Co4PdNi (Amm2, no. 38), (010) surface, 6.4 Å thick film / PBEsol / average distance from each atom to its closest neighbor 2.367 Å / film thickness (nucleus to nucleus) 5.381 Å / shortest interatomic distance d_min 2.294 Å
ordered AlAs0.6Sb0.4 (Cm, no. 8), (010) surface, 6.2 Å thick film / HSE06 / average distance from each atom to its closest neighbor 2.485 Å / film thickness (nucleus to nucleus) 4.870 Å / shortest interatomic distance d_min 2.421 Å
Sr3Ca4Zn (P4/mmm, no. 123), (110) surface, 13.7 Å thick film / r²SCAN / theoretical energy band gap 0.00 eV
RbSnCl3 (P21/m) / PBEsol (remark: without LO-TO splitting) / highest phonon wavenumber at q = 0 (without LO–TO splitting) 272 cm^-1
ZrSSe (P3m1, no. 156), Cl-for-Se substitution (Cl_Se) (site 5 of 5), site fraction 1/15 / HSE06+D3(BJ) (remark: doubtful) / theoretical max. energy gap near E_F 0.883 eV / total spin moment m_s of the cell 0.500 μB / largest local spin magnetic moment μ_spin 0.107 μB [measured: ZrSSe (P-3m1): band gap = 1.46 eV (single crystal, n-type, approximate)]
Ba2CuZn (Amm2, no. 38) / MACE-MPA-0 (machine-learned potential) / formation energy from the elements -0.09 eV per atom
In3Se (R-3m, no. 166), (10-10) surface, 3.4 Å thick film / LDA (remark: doubtful) / density of states within about 0.2 eV of the Fermi energy 0.326 states/eV per atom
InGaB2As4 (P1), neutral Ga vacancy, 32-atom cell, from the pure elements / r²SCAN+D3(BJ)-ATM / formation enthalpy 2.41 eV